Calculated properties

1. AlInN8Sc6 in P2: TPSS hole mass (harmonic mean over directions) 0.451 m_e
2. AlO3Sc in R3c: LAK hole mass (harmonic mean over directions) 1.134 m_e
3. KNaNbO6Ta in Pmm2: vdW-DF2 (remark: doubtful) hole mass (harmonic mean over directions) 1.641 m_e
4. Li3NbS2Te2 in Cmm2: PBE (remark: doubtful) hole mass (harmonic mean over directions) 1.213 m_e